Within PBEsol, a hexagonal Laves phase Cr2Nb(10-10) slab (d_slab = 8.4 Å) is found to have a vacuum work function of 4.24 eV. an Al5Ni4Co(1 1 0) slab (C2/m, #12) (d_slab = 7.6 Å) was studied in r2SCAN+rVV10, where its vacuum work function equals 4.63 eV. The (11-20) surface of Sr2Ca4La (P3m1) (5.8 Å film) was studied in r²SCAN, where its vacuum work function equals 2.69 eV. Within HSE06, a Pd3Co(1 0 0) slab (I4/mmm, #139) (d_slab = 3.8 Å) is found to have a vacuum work function of 4.53 eV. a CuNi2W(1 1 0) slab (P4/mmm, #123) (d_slab = 7.5 Å) was studied in PBEsol, where its vacuum work function equals 4.76 eV. The (001) surface of IrPd8 (I4/mmm) (5.8 Å film) was studied in PBEsol, where its vacuum work function equals 5.25 eV. The (100) surface of TiCo5 (Cmmm) (5.2 Å film) was studied in BEEF-vdW (remark: doubtful), where its vacuum work function equals 4.56 eV. Within HSE06, an In2AuYb(0 0 1) slab (Cmcm, #63) (d_slab = 7.5 Å) is found to have a vacuum work function of 4.02 eV. Within HSE06, an AlPtLaSi2(1 0 0) slab (I4mm, #107) (d_slab = 13.0 Å) is found to have a vacuum work function of 3.93 eV. Within HSE06, a Pd8Te(1 0 0) slab (I4/mmm, #139) (d_slab = 8.3 Å) is found to have a vacuum work function of 4.88 eV. a GePbC(11-20) slab (P-3m1, #164) (d_slab = 3.9 Å) was studied in PBEsol, where its vacuum work function equals 4.45 eV. a SnAgMg(1 1 0) slab (I4/mmm, #139) (d_slab = 9.0 Å) was studied in r2SCAN+SOC, where its vacuum work function equals 3.98 eV. Within r²SCAN, a ThAsS(1 0 1) slab (P4/nmm, #129) (d_slab = 7.2 Å) is found to have a vacuum work function of 4.29 eV. Within r²SCAN, a CrAuTe2(10-10) slab (R-3m, #166) (d_slab = 6.8 Å) is found to have a vacuum work function of 5.02 eV. A (110) thin film of Fe2WV (≈8 Å thick, Fe → Ru substitution at the outermost Fe sites) was studied in HSE12s, where its vacuum work function equals 4.91 eV. Within r2SCAN+SOC, a Pt5YMg4(1 1 0) slab (P4/mmm, #123) (d_slab = 9.4 Å) is found to have a vacuum work function of 4.06 eV. a GaNiTa(10-10) slab (P-62m, #189) (d_slab = 5.4 Å) was studied in PBEsol, where its vacuum work function equals 4.33 eV. Within HSE06+D3(BJ), a 2D sheet of LuHCl (R-3m, #166) (2-layer slab) (remark: doubtful) is found to have a vacuum work function of 2.84 eV. an InAu3Sb2(1 0 0) slab (I4/mmm, #139) (d_slab = 5.9 Å) was studied in LDA, where its vacuum work function equals 4.52 eV. Within PBEsol, an alpha-CV2(1 1 0) slab (d_slab = 3.5 Å) is found to have a vacuum work function of 3.66 eV. Within PBEsol, a (11-20)-oriented surface of ScO (scandium(II) oxide) (R-3m, #166) (d_slab = 6.6 Å) is found to have a vacuum work function of 2.70 eV. a Zn5Co6Hf(0 1 0) slab (Cmmm, #65) (d_slab = 18.2 Å) was studied in r²SCAN (remark: doubtful: the cells may be in different spin or electronic states, so their differences needn't come from the stated change), where its vacuum work function equals 4.68 eV. Within r²SCAN, an In3NiCa3Ge2(10-10) slab (P-62m, #189) (d_slab = 12.6 Å) is found to have a vacuum work function of 3.25 eV. a Cr2WTa(1 1 0) slab (Fm-3m, #225) (d_slab = 6.4 Å) was studied in HSE03+SOC, where its vacuum work function equals 4.87 eV. Within PBEsol, a GaPtBa(1 0 0) slab (P4/nmm, #129) (d_slab = 4.6 Å) is found to have a vacuum work function of 2.60 eV. Within r2SCAN+SOC, an AlAu(1 0 0) slab (Pnma, #62) (d_slab = 15.5 Å) is found to have a vacuum work function of 4.38 eV. an Au2NiMg4(10-10) slab (R-3m, #166) (d_slab = 6.4 Å) was studied in PBEsol, where its vacuum work function equals 3.66 eV. Within r2SCAN+SOC, a SnPd7Ge2(1 0 0) slab (I4/mmm, #139) (d_slab = 4.0 Å) is found to have a vacuum work function of 4.77 eV. Within PBEsol, a Ru2BaBP(1 0 0) slab (I4mm, #107) (d_slab = 4.0 Å) is found to have a vacuum work function of 4.36 eV. Within r²SCAN, the (10-10) surface of Ba2SrSb2 (P-3m1) (9.9 Å film) is found to have a vacuum work function of 3.31 eV. a Ga2Au2HfBa(11-20) slab (P-6m2, #187) (d_slab = 4.4 Å) was studied in WC, where its vacuum work function equals 3.25 eV. a Ni3PtCo3(0001) slab (P63/m, #176) (d_slab = 10.2 Å) was studied in r2SCAN+rVV10, where its vacuum work function equals 5.08 eV.